DFT results

crystal  system  theory  remark  result
non-crystalline In–Ga–Zn oxide with [In]:[Ga]:[Zn] = 4:1:1  In atom (bonded to 4 O; to 5 O without the defect; 2.69 Å from the defect) at an O vacancy holding one H (charge +1; as H on metal; the missing O was bonded to 2 In, 1 Ga and 1 Zn; nearest metals Ga at 1.9 Å, In at 2.3 Å, Zn at 2.5 Å, In at 2.7 Å and In at 3.9 Å)  LAK on r2SCAN geometries  such values missed their lab check, which had only other elements; a learned potential made the glass  indium-115 quadrupolar coupling C_Q 275 MHz
amorphous In-Ga-O with In:Ga = 2:1  In atom (bonded to 5 O; 2.98 Å from the defect) at interstitial H (charge -1; as H on metal; nearest metals In at 1.8 Å, In at 2.0 Å, In at 3.0 Å, In at 3.4 Å and Ga at 3.5 Å)  HSE06 on r2SCAN geometries  such values missed their lab check, which had only other elements; a learned potential made the glass; usually not the lowest form at this charge; includes a lasting rearrangement of the glass  indium-115 quadrupolar coupling C_Q 230 MHz
amorphous In-Zn-O with In:Zn = 2:1  In atom (bonded to 6 O; 3.49 Å from the defect) at interstitial H (charge -1; as a hydroxyl; nearest metals Zn at 2.2 Å, In at 2.3 Å, In at 2.4 Å, In at 2.6 Å and Zn at 2.7 Å)  r2SCAN meta-GGA  such values missed their lab check, which had only other elements; a learned potential made the glass; it may ionize in a larger cell; metals trap two of the electrons, and in HSE06 such forms are almost never as stable as charge +1; includes a lasting rearrangement of the glass  indium-115 quadrupolar coupling C_Q 147 MHz; electric field gradient asymmetry parameter 0.60
amorphous In-Ga-Zn oxide (In:Ga:Zn = 2:3:1)  In atom (bonded to 6 O; 2.77 Å from the defect) at an O vacancy with one H 4.2 Å away (charge -1; as H on metal; the missing O was bonded to 2 In and 2 Ga; the metals nearest to the vacant site are In at 1.6 Å, Zn at 1.8 Å, Ga at 1.9 Å, Ga at 3.1 Å and Ga at 3.6 Å)  LAK on r2SCAN geometries  such values missed their lab check, which had only other elements; a learned potential made the glass; it may ionize in a larger cell; metals trap two of the electrons, and in HSE06 such forms are almost never as stable as charge +1  indium-115 quadrupolar coupling C_Q 180 MHz
amorphous In-Zn-O with In:Zn = 1:5  In atom (bonded to 4 O and 1 H; to 5 O without the defect; 1.87 Å from the defect) at interstitial H (charge -1; as H on metal; nearest metals Zn at 1.7 Å, In at 1.9 Å, Zn at 2.7 Å, Zn at 2.8 Å and Zn at 3.0 Å)  r2SCAN meta-GGA  such values missed their lab check, which had only other elements; a learned potential made the glass; usually not the lowest form at this charge; includes a lasting rearrangement of the glass  indium-115 quadrupolar coupling C_Q 225 MHz; electric field gradient asymmetry parameter 0.67
amorphous In-Zn-O with In:Zn = 1:2  In atom (with a share of the trapped electrons; neighbours O at 2.07, 2.08 and 2.32 Å; nearest metal In at 2.79 Å; 3.04 Å from the defect) at interstitial H (charge -1; as a hydroxyl; nearest metals Zn at 2.3 Å, Zn at 2.4 Å, In at 2.8 Å, Zn at 3.0 Å and In at 3.0 Å)  HSE06 on r2SCAN geometries  such values missed their lab check, which had only other elements; a learned potential made the glass; it may ionize in a larger cell; metals trap two of the electrons, and in HSE06 such forms are almost never as stable as charge +1  indium-115 quadrupolar coupling C_Q 388 MHz; electric field gradient asymmetry parameter 0.37
amorphous In-Ga-Zn oxide (In:Ga:Zn = 1:4:1)  In atom (bonded to 6 O at 2.12 to 2.27 Å), defect-free, quenched sample 7  HSE06 on r2SCAN geometries  such values missed their lab check, which had only other elements; a learned potential made the glass  indium-115 quadrupolar coupling C_Q 124 MHz
non-crystalline In–Ga–Zn oxide with [In]:[Ga]:[Zn] = 3:1:2  In atom (bonded to 6 O; to 5 O without the defect; 2.70 Å from the defect) at interstitial H (charge -1; as a hydroxyl; nearest metals Ga at 2.6 Å, In at 2.7 Å, In at 2.7 Å, Zn at 2.8 Å and Zn at 2.8 Å)  r2SCAN meta-GGA  such values missed their lab check, which had only other elements; a learned potential made the glass; metals trap two of the electrons, and in HSE06 such forms are almost never as stable as charge +1; includes a lasting rearrangement of the glass  indium-115 quadrupolar coupling C_Q -159 MHz; electric field gradient asymmetry parameter 0.73
a-InGaZnO<sub>4</sub> cooled at a rate of 3 × 10¹² K/s  In atom (bonded to 6 O; 3.51 Å from the defect) at an O vacancy with one H 3.4 Å away (charge -1; as H on metal; the missing O was bonded to 2 Ga and 2 Zn; the metals nearest to the vacant site are Zn at 1.3 Å, Zn at 1.6 Å, Ga at 2.3 Å, In at 2.8 Å and Ga at 3.2 Å)  LAK on r2SCAN geometries  such values missed their lab check, which had only other elements; a learned potential made the glass; it may ionize in a larger cell; metals trap two of the electrons, and in HSE06 such forms are almost never as stable as charge +1  indium-115 quadrupolar coupling C_Q -223 MHz
non-crystalline In–Ga–Zn oxide with [In]:[Ga]:[Zn] = 5:1:6  In atom (bonded to 5 O; 3.80 Å from the defect) at interstitial H (charge -1; as H on metal; nearest metals Zn at 1.6 Å, In at 2.0 Å, Zn at 2.4 Å, Zn at 2.6 Å and Zn at 3.2 Å)  LAK on r2SCAN geometries  such values missed their lab check, which had only other elements; a learned potential made the glass; usually not the lowest form at this charge; includes a lasting rearrangement of the glass  indium-115 quadrupolar coupling C_Q -233 MHz
amorphous In-Ga-Zn oxide (In:Ga:Zn = 2:1:2)  In atom (bonded to 5 O; 3.66 Å from the defect) at interstitial H (charge +1; as a hydroxyl; nearest metals Ga at 2.4 Å, Zn at 2.4 Å, Ga at 2.9 Å, Zn at 3.0 Å and In at 3.3 Å)  LAK on r2SCAN geometries  such values missed their lab check, which had only other elements; a learned potential made the glass  indium-115 quadrupolar coupling C_Q 124 MHz
amorphous In-Ga-O with In:Ga = 3:1  In atom (bonded to 5 O at 2.08 to 2.28 Å), quenched structure 5, no defects  r2SCAN meta-GGA  such values missed their lab check, which had only other elements; a learned potential made the glass  indium-115 quadrupolar coupling C_Q 141 MHz; electric field gradient asymmetry parameter 0.22
amorphous In-Ga oxide (In:Ga = 1:1)  In atom (with a share of the trapped electrons; neighbours O at 2.08, 2.23, 2.29 and 2.34 Å; nearest metal In at 2.87 Å; 2.04 Å from the defect) at an O vacancy holding one H (charge -1; as H on metal; the missing O was bonded to 4 In; nearest metals In at 2.0 Å, In at 2.1 Å, In at 2.3 Å, In at 2.4 Å and In at 3.8 Å)  r2SCAN meta-GGA  such values missed their lab check, which had only other elements; a learned potential made the glass; it may ionize in a larger cell; metals trap two of the electrons, and in HSE06 such forms are almost never as stable as charge +1  indium-115 quadrupolar coupling C_Q -376 MHz; electric field gradient asymmetry parameter 0.78
amorphous In-Ga-Zn oxide (In:Ga:Zn = 3:1:1)  In atom (bonded to 6 O; 3.58 Å from the defect) at interstitial H (charge +1; as a hydroxyl; nearest metals Zn at 2.3 Å, Zn at 2.5 Å, In at 2.6 Å, In at 2.8 Å and In at 2.8 Å)  HSE06 on r2SCAN geometries  such values missed their lab check, which had only other elements; a learned potential made the glass; includes a lasting rearrangement of the glass  indium-115 quadrupolar coupling C_Q -165 MHz
amorphous In-Ga oxide (In:Ga = 1:2)  In atom (bonded to 6 O; 4.00 Å from the defect) at an O vacancy holding one H (charge -1; as H on metal; the missing O was bonded to 1 In and 2 Ga; nearest metals Ga at 1.7 Å, Ga at 1.9 Å, In at 2.2 Å, In at 3.2 Å and Ga at 3.5 Å)  r2SCAN meta-GGA  such values missed their lab check, which had only other elements; a learned potential made the glass; the structure isn't a minimum in HSE06; metals trap two of the electrons, and in HSE06 such forms are almost never as stable as charge +1  indium-115 quadrupolar coupling C_Q 121 MHz; electric field gradient asymmetry parameter 0.88
amorphous In-Ga-Zn oxide (In:Ga:Zn = 10:1:1)  In atom (bonded to 6 O; 2.63 Å from the defect) at interstitial H (charge -1; as a hydroxyl; nearest metals Zn at 2.5 Å, In at 2.6 Å, In at 2.8 Å, In at 2.9 Å and In at 3.3 Å)  LAK on r2SCAN geometries  such values missed their lab check, which had only other elements; a learned potential made the glass; it may ionize in a larger cell; metals trap two of the electrons, and in HSE06 such forms are almost never as stable as charge +1; the sign means little, as η is near 1  indium-115 quadrupolar coupling C_Q -325 MHz